Computed values

| Crystal | Symmetry | Case | experiment | Method | Result |
|---|---|---|---|---|---|
| triclinic CdCo₇O₄₈Sr₁₆Te₈ | P1̄, No. 2 | - | - | r2SCAN+U | crystallographic density D_x 6.04 g/cm³; energy above the convex hull of competing phases 4 meV per atom |
| orthorhombic LaPd₂Pt₃Si₃ | Cmcm, No. 63 | nonmagnetic calculation | - | DFT-r2SCAN | crystallographic density D_x 10.93 g/cm³; cohesive energy 5.71 eV atom⁻¹; DOS at the Fermi level 0.264 per eV per atom |
| monoclinic C₅Ti₆ | C2/m, No. 12 | - | - | DFT-r2SCAN | crystallographic density D_x 4.75 g/cm³; cohesive energy 6.95 eV atom⁻¹; DOS at the Fermi level 0.332 per eV per atom |
| orthorhombic Co₅Fe | Cmmm, No. 65 | - | - | DFT-r2SCAN | crystallographic density D_x 8.83 g/cm³; energy above the convex hull of competing phases 63 meV per atom; cohesive energy 4.73 eV atom⁻¹; DOS at the Fermi level 0.57 per eV per atom |
| tetragonal CdMgP₄Si₂ | I4̄, No. 82 | - | - | DFT-r2SCAN | crystallographic density D_x 3.13 g/cm³; energy above the convex hull of competing phases -2 meV per atom; cohesive energy 3.62 eV atom⁻¹ |
| hexagonal LaPd₆Sn₄ | P6̄m2, No. 187 | - | - | DFT-PBEsol | crystallographic density D_x 9.92 g/cm³; energy above the convex hull of competing phases 26 meV per atom; DOS at the Fermi level 0.58 per eV per atom |
| Mg3In2S6 | C2/m | - | - | DFT-r2SCAN | crystallographic density D_x 3.70 g/cm³; energy above the convex hull of competing phases 68 meV per atom; cohesive energy 3.72 eV atom⁻¹ |
| orthorhombic BaCuTe₃Y | Cmcm, No. 63 | - | - | r2SCAN+rVV10 | crystallographic density D_x 6.01 g/cm³; energy above the convex hull of competing phases -33 meV per atom; cohesive energy 4.50 eV atom⁻¹ |
| rhombohedral F₄₈Pd₈Pt₇Sn | R3̄, No. 148 | - | - | r2SCAN0 | crystallographic density D_x 6.38 g/cm³; energy above the convex hull of competing phases 0 meV per atom |
| orthorhombic Ge₄Ni₃Zr₂ | Cmce, No. 64 | - | - | DFT-r2SCAN | crystallographic density D_x 8.15 g/cm³; energy above the convex hull of competing phases 40 meV per atom; cohesive energy 5.14 eV atom⁻¹; DOS at the Fermi level 0.44 per eV per atom |
| orthorhombic AlScSi | Cmcm, No. 63 | - | - | DFT-r2SCAN | crystallographic density D_x 3.22 g/cm³; energy above the convex hull of competing phases 11 meV per atom; cohesive energy 4.71 eV atom⁻¹; DOS at the Fermi level 0.30 per eV per atom |
| rhombohedral AlTeY₂ | R3̄m, No. 166 | - | - | DFT-r2SCAN | crystallographic density D_x 4.88 g/cm³; energy above the convex hull of competing phases 147 meV per atom; cohesive energy 4.44 eV atom⁻¹; DOS at the Fermi level 0.38 per eV per atom |
| stannite Cu2CdGeSe4 | I-42m | - | density = 5.45 g/cm³ (α, stannite type) | DFT-r2SCAN | crystallographic density D_x 5.65 g/cm³; energy above the convex hull of competing phases 3 meV per atom; cohesive energy 3.27 eV atom⁻¹ |
| RuZn4 | I4/m | - | - | DFT-r2SCAN | crystallographic density D_x 8.84 g/cm³; energy above the convex hull of competing phases 81 meV per atom; cohesive energy 2.52 eV atom⁻¹; DOS at the Fermi level 0.27 per eV per atom |
| defect chalcopyrite Ga₂Se₄Zn | I4̄, No. 82 | - | density = 5.21 g/cm³ (defect chalcopyrite, structure uncertain) | DFT-r2SCAN | crystallographic density D_x 5.10 g/cm³; energy above the convex hull of competing phases -26 meV per atom; cohesive energy 3.24 eV atom⁻¹ |
| enargite AsCu₃S₄ | - | - | density = 4.5 g/cm³ (enargite, specific gravity) | r2SCAN+rVV10 | crystallographic density D_x 4.58 g/cm³; energy above the convex hull of competing phases 25 meV per atom; cohesive energy 3.76 eV atom⁻¹ |